Ge1 Li2 O5 Si1 in Cm, gap: G0W0
functional: the Bethe-Salpeter equation (on r2SCAN's bands)
BSE-calculated electron–hole binding energy of the lowest-lying spin-singlet exciton: 1.298 eV
E(first bright exciton) − E(S_1): 0.000 meV
energy of the first non-dark singlet exciton relative to the lowest singlet: 0.000 meV
total oscillator strength of the lowest bright exciton: 0.53 per nm³
f_osc (first bright exciton, optimal polarization): 1.6 per nm³
exciton singlet–triplet splitting: 510.1 meV

MgIn2Te4 in I-4
functional: DD-RSH-CAM with spin-orbit coupling
computed DD-RSH-CAM minimum direct gap minus fundamental gap: 0.00 eV

Br5 Sb1 Sr4 in Immm
functional: HSE06 hybrid DFT
computed minimum direct band gap: 2.07 eV

potassium cyanate in Pbcm
functional: HSE06 hybrid DFT
computed minimum direct band gap: 6.33 eV

Ca1 H7 La1 Sr1 in P3m1
functional: r2SCAN meta-GGA
highest zone-centre vibrational wavenumber excluding the longitudinal-optical (LO) shift: 1123 cm^-1
strongest IR peak wavenumber: 541 cm^-1
strongest IR peak intensity normalized to the sum of all IR intensities: 39 %
band strength A of the most intense infrared absorption: 9854 km/mol per formula unit
volume-normalized sum of all IR mode intensities: 188.89 km/mol per Å³

Ga2 Pd1 in Fm-3m
functional: r2SCAN meta-GGA
enthalpy of formation: -0.4 eV per atom

rock-salt ScAs in Fm-3m
functional: a learned potential, quasi-harmonic to first order, on a structure that the potential relaxed and DFT didn't
orientationally averaged coefficient of linear thermal expansion α at 300 K from a machine-learned interatomic potential: 9.1 ppm/°C
mean linear thermal expansion coefficient from 300 to 1000 K predicted by a machine-learning potential: 9.7 ppm/°C
Grüneisen γ (300 K, ML potential): 1.37
constant-volume temperature derivative of pressure at 300 K from a machine-learned force field: 2.60 MPa/K
MLIP-predicted coefficient of thermal expansion α_a at 300 K: 9.1 ppm/°C
linear thermal expansivity parallel to b at T = 300 K (machine-learned force field): 9.1 ppm/°C

Rb3BN2 in C2/c, gap: HSE06, wavelength: 589, thickness: 500
functional: r2SCAN with independent particles and HSE06's gap, at 589 nm
refractive index n at 589 nm (below the direct band gap): 1.90
birefringence Δn at 589 nm for a photon energy below the direct gap: 0.188

Be1 Cl4 Hg1 in P4₂/m
functional: r2SCAN+rVV10
net magnetic moment μ: 0.0 Bohr magnetons per atom

F7 Ge1 Lu1 in P2₁2₁2₁
functional: r2SCAN meta-GGA
mean atomic volume: 13 A^3/atom

Ge1 P2 Pd3 Sr3 in P-62m
functional: r2SCAN meta-GGA
enthalpy of formation: -1.0 eV per atom

rubidium tribromide in Pnma
functional: r2SCAN meta-GGA
ρ: 3.74 g cm⁻³
energy relative to the most stable decomposition products: -37 meV atom⁻¹
energy of cohesion: 2.25 eV per atom